Q: What does a mean-field microkinetic model on rev-vdW-DF2 (worse than guessing on published processes) give for Al₃Ti-on-Al₃Ti(110) thermal ALD (Al-terminated starting surface, TiBr₄ pulse then Al(C₂H₅)₃ pulse) (doses: 10 Pa for 2 s then 100 Pa for 10 s, with 5 s purges) (remark: this model missed its lab check; saturation is unsure, as dense layers rebuild the surface; no growth of Al3Ti, with solid TiC favoured; that may be false, as this functional puts deposition too far uphill)?
A: The net Al GPC at 300 °C is -0.013 atoms/nm².

Q: What does a mean-field microkinetic model on rev-vdW-DF2 (worse than guessing on published processes) give for Al₃Sc thermal ALD (Sc(Me-amd)3/purge/Al(CH₃)₃/purge/H₂/purge) on Al₃Sc(111) with mixed Al/Sc termination (doses: 10 Pa for 2 s then 100 Pa for 10 s then 100 Pa for 10 s, with 5 s purges, Me-amd: N,N'-dimethylacetamidinate) (remark: this model missed its lab check; the precursor already loosens a ligand as it lands; the model has no sink for the precursor's carbon, so any that stays limits growth; saturation is unsure, as dense layers rebuild the surface; no growth of Al3Sc, with solid AlN favoured; that may be false, as this functional puts deposition too far uphill; not yet steady)?
A: The net Al GPC at 200 °C is 0.20 atoms/nm².

Task: estimate the result of a mean-field microkinetic model on r2SCAN+rVV10//rev-vdW-DF2 (worse than guessing on published processes) for thermal ALD of Ni2Al3 on Al-terminated Ni2Al3(10-11) from NiCp2, then Al(CH3CH(CH2)CH3)3 (doses: 10 Pa for 2 s then 100 Pa for 10 s, with 5 s purges) (remark: this model missed its lab check; the model has no sink for the precursor's carbon, so any that stays limits growth; the cycles deposit an excess of the co-reactant's metal, with solid Al4C3 favoured; the co-reactant alone keeps depositing its own metal).
Answer: net Al GPC at 200 °C 1000 atoms/nm² and net Ni GPC at 200 °C 0.00 atoms/nm²

Q: What does a mean-field microkinetic model on rev-vdW-DF2 (worse than guessing on published processes) give for thermal ALD of IrAl on Al/Ir-terminated IrAl(110) from Ir(EtCp)(cod), then Al(CH3)2Cl, then H2 (doses: 10 Pa for 2 s then 100 Pa for 10 s then 100 Pa for 10 s, with 5 s purges, cod: 1,5-cyclooctadiene) (remark: this model missed its lab check; the model has no sink for the precursor's carbon, so any that stays limits growth; saturation is unsure, as dense layers rebuild the surface; no growth of IrAl; that may be false, as this functional puts deposition too far uphill)?
A: The net Al GPC at 100 °C is 0.00 atoms/nm² and the net Ir GPC at 100 °C is 0.00 atoms/nm².

Task: estimate the result of a mean-field microkinetic model on rev-vdW-DF2 (worse than guessing on published processes) for thermal ALD of RuAl on Al-terminated RuAl(100) from Ru(tmm)(CO)3, then Al(CH3CH(CH2)CH3)3 (doses: 10 Pa for 2 s then 100 Pa for 10 s, with 5 s purges, tmm: trimethylenemethane) (remark: this model missed its lab check; growth from the precursor alone may be false; the model has no sink for the precursor's carbon, so any that stays limits growth; no growth of RuAl, with solid Al2O3 favoured; that may be false, as this functional puts deposition too far uphill; the co-reactant alone keeps depositing its own metal).
Answer: net Al GPC at 300 °C 0.55 atoms/nm²

Q: What does a mean-field microkinetic model on optB88-vdW//rev-vdW-DF2 (worse than guessing on published processes) give for thermal ALD of NiAl on Al-terminated NiAl(100) from Ni(tmeda)Cl2, then AlH3(N(CH3)3) (doses: 10 Pa for 2 s then 100 Pa for 10 s, with 5 s purges, tmeda: tetramethylethylenediamine) (remark: this model missed its lab check; growth from the precursor alone may be false; the precursor already loosens a ligand as it lands; the model has no sink for the precursor's carbon, so any that stays limits growth; saturation is unsure, as dense layers rebuild the surface; the cycles deposit an excess of the co-reactant's metal, off the film's composition, with solid C favoured; the amount may depend on the film's assumed reach; the co-reactant alone keeps depositing its own metal)?
A: The net Al GPC at 200 °C is 190000 atoms/nm² and the net Ni GPC at 200 °C is 29 atoms/nm².